Hf5ZrN6 (P-6m2), -2.4% biaxial strain in the (11-20) plane; PBE; perpendicular strain ε⊥ along the (11-20) normal: 1.340 %
In4Ga3AlN8 (P3m1), (11-20) plane strained biaxially by -0.5%; r2SCAN; perpendicular strain ε⊥ along the (11-20) normal: 0.413 %
GaNbC2 (P63mc), +3% biaxial strain in the (11-20) plane; PBEsol; perpendicular strain ε⊥ along the (11-20) normal: -2.485 %
gamma-pentaniobium trisilicide, (11-20) plane strained biaxially by -1%; PBEsol; perpendicular strain ε⊥ along the (11-20) normal: 0.760 %
lithium niobite (LiNbO2), (11-20) plane strained biaxially by +2%; PBEsol; perpendicular strain ε⊥ along the (11-20) normal: -0.705 %
AuCu5I6 (P3m1), (11-20) plane strained biaxially by -1%; PBEsol; perpendicular strain ε⊥ along the (11-20) normal: 1.175 %
siderite (FeCO3) (R-3c), +1% biaxial strain in the (11-20) plane; PBEsol; perpendicular strain ε⊥ along the (11-20) normal: -0.885 %
α-gallium mononitride, (11-20) plane strained biaxially by +2.4%; PBE; perpendicular strain ε⊥ along the (11-20) normal: -1.229 %
ε-triiron nitride, (11-20) plane strained biaxially by -1%; PBEsol; perpendicular strain ε⊥ along the (11-20) normal: 0.945 %
BaCd2P2 (P-3m1), +1% biaxial strain in the (11-20) plane; PBE; perpendicular strain ε⊥ along the (11-20) normal: -0.549 %
InGa2N2As (P3m1), -2% biaxial strain in the (11-20) plane; PBEsol; perpendicular strain ε⊥ along the (11-20) normal: 1.630 %
Ti6ZnSn (P-6m2), (11-20) plane strained biaxially by -0.5%; PBEsol; perpendicular strain ε⊥ along the (11-20) normal: 0.492 %